Simulation summary

crystal, symmetry, system, theory, remark, result
adsorbate-free Ru(0001), -, "band of the antisymmetric stretch of H bonded to B and Ru (mixed with the symmetric stretch of H bonded to B and Ru; the lower in wavenumber of 2 such; one mode per cell) at the reacting site after the step BH3 → BH2* + H*, A_cell = 1.0 nm²", rev-vdW-DF2, such values missed their lab check in r2SCAN+rVV10; the product may have lower forms, harmonic vibrational frequency 775 cm⁻¹
a-InGaZnO4 surface at a coverage of 6.9 OH/nm², -, "band of the bend of OH bonded to Ga (one mode per cell) at the reacting site after the step O-Si(SiCl3)Cl2* + H2O → O-Si(SiCl3)Cl(OH)* + HCl (earlier: Si2Cl6 binds at O-H and loses Cl as HCl; SiCl3 = trichlorosilyl), A_cell = 1.2 nm²", GGA-PBEsol, "such values missed their lab check in r2SCAN+rVV10; one small patch, and a learned potential made the glass; another conformer than in r2SCAN+rVV10; the product may have lower forms", harmonic vibrational frequency 824 cm⁻¹
OH-terminated α-Al2O3(0001) with 15.3 bridging OH nm⁻², -, "band of the antisymmetric deformation of CH3 bonded to C (2 modes per cell) at the reacting site after the step O-SiMe3* + ZnEt2 → O-ZnEt* + SiMe3Et (earlier: SiMe3(NMe2) binds at O-H and loses NMe2 as HNMe2), A_cell = 1.4 nm²", rev-vdW-DF2, such values missed their lab check in r2SCAN+rVV10; the product may have lower forms, intensity-weighted harmonic frequency ΣI_iω_i/ΣI_i 1443 cm⁻¹
adsorbate-free Mo(110), -, "band of the Si-C stretch of CH3 bonded to Si (one mode per cell) at the reacting site before the step F* + SiMe3* → SiMe3F (earlier: SiMe3F dissociates at its bond to F), A_cell = 1.1 nm²", rev-vdW-DF2, such values missed their lab check in r2SCAN+rVV10, harmonic vibrational frequency 644 cm⁻¹
α-cristobalite SiO2(101) with a single-silanol density of 4.9 nm⁻², -, "band of the torsion of OH bonded to Si (one mode per cell) at the reacting site after the step O-HfCl(OH)2* + H2O → O-Hf(OH)3* + HCl (earlier: HfCl4 binds at O-H and loses Cl as HCl, then H2O replaces the grafted group's Cl with OH, releasing HCl (twice)), A_cell = 1.6 nm²", r2SCAN+rVV10, such values missed their lab check in r2SCAN+rVV10; the product may have lower forms, harmonic vibrational frequency 817 cm⁻¹
"GaAs(110), with one OH on each top Ga and one H on each top As", -, "band of the Si-O stretch of O bonded to Ga and Si (mixed with the Ga-O stretch of O bonded to Ga and Si; one mode per cell) at the reacting site after the step O-H* + SiMe3(NMe2) → O-SiMe3* + HNMe2, 1.4 nm² cell", r2SCAN+rVV10, the product may have lower forms, harmonic vibrational frequency 956 cm⁻¹; harmonic frequency ω of the deuterated analog (D for H) 946 cm⁻¹
bare Rh(111), -, "band of the symmetric Rh-C stretch of C bonded to O and three Rh (mixed with the skeletal bend at Rh bonded to C and 9 Rh; motion of the slab's own bonds; one mode per cell) at the reacting site after the step CoCp(CO)2 → Co(C5H5)(CO)* + CO*, 1.0 nm² cell", r2SCAN+rVV10, such values missed their lab check in r2SCAN+rVV10; the product may have lower forms, harmonic vibrational frequency 391 cm⁻¹; harmonic frequency ω of the deuterated analog (D for H) 391 cm⁻¹
"HfO2(001) (monoclinic, hydroxylated, 7.6 bridging OH/nm²)", -, "band of the bend of OH bonded to two Hf (the 2nd highest in wavenumber of 4 such; 2 modes per cell) at the reacting site before the step O-H* + (O)2HfCl2* → (O)3HfCl* + HCl (earlier: HfCl4 binds at O-H and loses Cl as HCl, then the grafted group loses Cl as HCl to another O-H; one surface proton had also moved), A_cell = 1.1 nm²", GGA-PBEsol, such values missed their lab check in r2SCAN+rVV10, intensity-weighted harmonic frequency ΣI_iω_i/ΣI_i 868 cm⁻¹
rhombohedral LaAlO3, -, "Mg_Al-H_i associate, charge -2, C1 symmetry, local vibrational mode: the 2nd highest of 3", PBEsol at r2SCAN's lattice, may depend on the cell's size and k-points, harmonic frequency 1071 cm⁻¹
adsorbate-free Ir(111), -, "band of the rock of CH3 bonded to N (the 3rd highest in wavenumber of 3 such; one mode per cell) at the reacting site before the step SiMe3* → SiMe2* + Me* (earlier: SiMe3(NMe2) dissociates at its bond to NMe2), A_cell = 1.0 nm²", rev-vdW-DF2, such values missed their lab check in r2SCAN+rVV10, harmonic vibrational frequency 1040 cm⁻¹
β-Si3N4(0001) with 6.0 OH/nm² and 6.0 NH/nm², -, "band of the bend of NH bonded to two Si (mixed with the antisymmetric Si-N stretch of NH bonded to two Si; one mode per cell) at the reacting site after the step O-H* + Hf(NMe2)4 → O-Hf(NMe2)3* + HNMe2, A_cell = 1.5 nm²", r2SCAN+rVV10, such values missed their lab check in r2SCAN+rVV10; the product may have lower forms, harmonic vibrational frequency 1170 cm⁻¹; harmonic frequency ω of the deuterated analog (D for H) 1030 cm⁻¹
bare Si(001)-2×1, -, "band of the bend of CH bonded to three Si (mixed with the scissor of AsH2 bonded to Si; 3 modes per cell) at the reacting site after the step AsH3(g) → AsH2* + H* (at the two atoms of one dimer (bare Si and bare C)), A_cell = 2.4 nm²", rev-vdW-DF2, the product may have lower forms, intensity-weighted harmonic frequency ΣI_iω_i/ΣI_i 930 cm⁻¹
4H-SiC, -, "Sc_Si-O_i associate, 4H polytype, charge 0, Cs symmetry, local vibrational mode: the 2nd highest of 2, mostly of atoms other than the defect's O", HSE06 at r2SCAN's lattice, may lie within the host's longitudinal optical band, harmonic frequency 991 cm⁻¹
CuAu-type In0.5Ga0.5As, -, "C_As-Sn_In associate, In and Ga in alternate (001) planes (the real alloy is mostly random), charge 0, Cs symmetry, local vibrational mode: the highest of 3", PBEsol at r2SCAN's lattice, -, "ω_harm (64-site cell, 1 k-point) 526 cm⁻¹"
adsorbate-free Al(111), -, "band of the Ru-C stretch of CH2 bonded to C and Ru (mixed with the skeletal bend at C bonded to O and Ru; skeletal bend at Ru bonded to three Al and six C; the higher in wavenumber of 2 such; one mode per cell) at the reacting site after the step Ru(dmbd)(CO)3 → Ru(dmbd)(CO)2* + CO* (dmbd = 2,3-dimethylbutadiene), A_cell = 1.1 nm²", r2SCAN+rVV10, such values missed their lab check in r2SCAN+rVV10; the product may have lower forms, harmonic vibrational frequency 372 cm⁻¹; harmonic frequency ω of the deuterated analog (D for H) 348 cm⁻¹
cubic Y2O3, Ia-3, "Hf on Y's site next to interstitial O, charge -1, C1 symmetry, local vibrational mode: the highest of 3, mainly a stretch of Hf-O", r²SCAN, "its lab check passed, but had no case like this", harmonic frequency 685 cm⁻¹; ¹⁸O-labelled mode wavenumber in the harmonic approximation (label replacing the ¹⁶O of the defect) 672 cm⁻¹
adsorbate-free W(110), -, "band of the C-C stretch of CH3 bonded to C (mixed with the wag of CH2 bonded to C and Ru; rock of CH2 bonded to C and Ru; the higher in wavenumber of 2 such; one mode per cell) at the reacting site after the step Ru(dmbd)(CO)3 → Ru(dmbd)(CO)2* + CO* (dmbd = 2,3-dimethylbutadiene), A_cell = 1.1 nm²", GGA-PBEsol, such values missed their lab check in r2SCAN+rVV10; the product may have lower forms, harmonic vibrational frequency 880 cm⁻¹
zinc-blende GaSb, -, "Si_Sb-Te_Sb associate, charge 0, Cs symmetry, local vibrational mode: the 3rd highest of 3", RPBE at r2SCAN's lattice, -, "ω_harm (64-site cell, 1 k-point) 342 cm⁻¹"
Ge(100)-(2×1) surface made up of H–Ge–Ge–SH dimers with all SH groups on one side of the row, -, "band of the S-H stretch of weakly hydrogen-bonded SH bonded to Ge (mixed with the S-H stretch of SH bonded to Ge; one mode per cell) at the reacting site before the step S-H* + Hf(NMe2)4 → S-Hf(NMe2)3* + HNMe2, A_cell = 1.3 nm²", GGA-PBEsol, -, harmonic vibrational frequency 2527 cm⁻¹
ZnTe, F-43m, "N on Te's site, charge -1, Td symmetry, local vibrational mode: the highest of 2, 3-fold degenerate", RPBE at r2SCAN's lattice, -, "ω_harm (64-site cell, 1 k-point) 496 cm⁻¹"
wurtzite AlN, "P6_3mc, no. 186", "point defect C_Al, charge 0, Cs symmetry, local vibrational mode: the highest of 3", RPBE at r2SCAN's lattice, -, harmonic frequency 982 cm⁻¹
wurtzite GaN, P63mc, "In on Ga's site next to Mg on Ga's site, charge -1, Cs symmetry, local vibrational mode: the highest of 3, in a phonon gap", PBEsol at r2SCAN's lattice, "its lab check passed, but had no case like this", harmonic frequency 363 cm⁻¹
hexagonal La2O3, P-3m1, "Al on La's site next to N on O's site, charge +4, at a 4-fold site of O, C1 symmetry, local vibrational mode: the 2nd highest of 6, an asymmetric O-N-O stretch", r²SCAN, "its lab check passed, but had no case like this", harmonic frequency 933 cm⁻¹; localised-mode wavenumber in the harmonic approximation for ¹⁵N rather than ¹⁴N on the defect's N site 913 cm⁻¹
zinc-blende CdTe, F-43m, "P on Te's site next to interstitial H, charge 0, C3v symmetry, local vibrational mode: the 2nd highest of 4, a bend or wag of H across its bond to P, 2-fold degenerate", HSE06 at r2SCAN's lattice, the structure may be metastable in r2SCAN, "ω_harm (64-site cell, 1 k-point) 537 cm⁻¹"